Simulation summary

With r2SCAN+rVV10, we obtain for CsTlCl3 (I4/m) a conduction-band density-of-states effective mass of 1.1 m₀, an effective density of states in the conduction band at 300 K of 3e+19 per cm³, a splitting between the lowest and second-lowest conduction bands of 3.87 eV, a mh of 0.70 m₀, a valence band DOS mass of 1.4 m₀ and a valence-band effective DOS at 300 K of 4e+19 per cm³.

With r2SCAN+rVV10, we obtain for AgBiCl4 (C2/c) a conduction-band density-of-states effective mass of 3.3 m₀, an effective density of states in the conduction band at 300 K of 1.5e+20 per cm³, a splitting between the lowest and second-lowest conduction bands of 0.00 eV, a mh of 10 m₀, a valence band DOS mass of 13 m₀ and a valence-band effective DOS at 300 K of 1.2e+21 per cm³.

Calculations on TiVO4 (C2) with r2SCAN+U yield a conduction-band density-of-states effective mass of 1.4 m₀, an effective density of states in the conduction band at 300 K of 4.1e+19 per cm³, a ΔE to next CB (same spin) of 0.05 eV, a separation between Ec↑ and Ec↓ of 0.59 eV, a mh of 2.2 m₀ and a valence band DOS mass of 1.4 m₀.

With r2SCAN+U, we obtain for LiBa4U3O12 (Im-3m) a conduction-band density-of-states effective mass of 10 m₀, an effective density of states in the conduction band at 300 K of 8e+20 per cm³, a ΔE to next CB (same spin) of 0.00 eV, a valence band DOS mass of 45 m₀, a valence-band effective DOS at 300 K of 7.7e+21 per cm³ and a splitting between the top valence band and the next same-spin band of 0.00 eV.

With r2SCAN, we obtain for CsGeON (Pca2_1) a conduction-band density-of-states effective mass of 0.35 m₀, an effective density of states in the conduction band at 300 K of 5.3e+18 per cm³, a splitting between the lowest and second-lowest conduction bands of 1.25 eV, a mh of 4.4 m₀, a valence band DOS mass of 6.9 m₀ and a valence-band effective DOS at 300 K of 4.5e+20 per cm³.

Calculations on CsVO(SO4)2 (P2_1/c) with r2SCAN yield a conduction-band density-of-states effective mass of 16 m₀, an effective density of states in the conduction band at 300 K of 1.6e+21 per cm³, a splitting between the lowest and second-lowest conduction bands of 0.00 eV, a valence band DOS mass of 25 m₀, a valence-band effective DOS at 300 K of 3.1e+21 per cm³ and an energy separation ΔE to the next valence band of 0.00 eV.

Calculations on Ra2OsO5(OH) (Cm) with r2SCAN yield a conduction-band density-of-states effective mass of 2.1 m₀, an effective density of states in the conduction band at 300 K of 7.9e+19 per cm³, a ΔE to next CB (same spin) of 0.33 eV, a mh of 10 m₀, a valence band DOS mass of 10 m₀ and a valence-band effective DOS at 300 K of 7.9e+20 per cm³.

With r2SCAN+rVV10, we obtain for Si2NCl5 (P2_1/c) a conduction-band density-of-states effective mass of 0.64 m₀, an effective density of states in the conduction band at 300 K of 1.3e+19 per cm³, a splitting between the lowest and second-lowest conduction bands of 0.31 eV, a mh of 11 m₀, a valence band DOS mass of 12 m₀ and a valence-band effective DOS at 300 K of 1e+21 per cm³.

With r2SCAN, we obtain for Na3TeO3F3 (R3) a conduction-band density-of-states effective mass of 0.71 m₀, an effective density of states in the conduction band at 300 K of 1.5e+19 per cm³, a splitting between the lowest and second-lowest conduction bands of 3.91 eV, a mh of 13 m₀, a valence band DOS mass of 26 m₀ and a valence-band effective DOS at 300 K of 3.4e+21 per cm³.

Calculations on C12H14CoF2N2O8 (C2/m) with r2SCAN+rVV10 yield a conduction-band density-of-states effective mass of 18 m₀, an effective density of states in the conduction band at 300 K of 1.9e+21 per cm³, a ΔE to next CB (same spin) of 0.25 eV, a separation between Ec↑ and Ec↓ of 0.27 eV, a mh of 12 m₀ and a valence band DOS mass of 6.4 m₀.

With r2SCAN+rVV10, we obtain for Cs3Pb2Cl7 (I4/mmm) a conduction-band density-of-states effective mass of 0.93 m₀, an effective density of states in the conduction band at 300 K of 2.3e+19 per cm³, a splitting between the lowest and second-lowest conduction bands of 0.00 eV, a mh of 0.38 m₀, a valence band DOS mass of 0.82 m₀ and a valence-band effective DOS at 300 K of 1.9e+19 per cm³.

With r2SCAN+U, we obtain for CaMn2O2(PO4)2 (Fddd) a conduction-band density-of-states effective mass of 1.7 m₀, an effective density of states in the conduction band at 300 K of 5.7e+19 per cm³, a ΔE to next CB (same spin) of 0.66 eV, a mh of 1.4 m₀, a valence band DOS mass of 1.5 m₀ and a valence-band effective DOS at 300 K of 4.7e+19 per cm³.

Calculations on C5H3Cl2HgI2N (C2/c) with r2SCAN+rVV10 yield a conduction-band density-of-states effective mass of 2.8 m₀, an effective density of states in the conduction band at 300 K of 1.2e+20 per cm³, a splitting between the lowest and second-lowest conduction bands of 0.00 eV, a mh of 1.2 m₀, a valence band DOS mass of 3.7 m₀ and a valence-band effective DOS at 300 K of 1.7e+20 per cm³.

Calculations on La2AuAlTe5 (Cmc2_1) with r2SCAN+rVV10 yield a conduction-band density-of-states effective mass of 0.41 m₀, an effective density of states in the conduction band at 300 K of 6.7e+18 per cm³, a splitting between the lowest and second-lowest conduction bands of 0.27 eV, a mh of 0.58 m₀, a valence band DOS mass of 0.95 m₀ and a valence-band effective DOS at 300 K of 2.3e+19 per cm³.

With r2SCAN, we obtain for Cs4PbU3O12 (Im-3m) a conduction-band density-of-states effective mass of 29 m₀, an effective density of states in the conduction band at 300 K of 4e+21 per cm³, a splitting between the lowest and second-lowest conduction bands of 0.00 eV, a mh of 4.7 m₀, a valence band DOS mass of 13 m₀ and a valence-band effective DOS at 300 K of 1.1e+21 per cm³.

Calculations on SrPuGeO5 (C2/c) with r2SCAN yield a conduction-band density-of-states effective mass of 8.1 m₀, an effective density of states in the conduction band at 300 K of 5.8e+20 per cm³, a ΔE to next CB (same spin) of 0.16 eV, a separation between Ec↑ and Ec↓ of 1.16 eV, a mh of 4.4 m₀ and a valence band DOS mass of 5.2 m₀.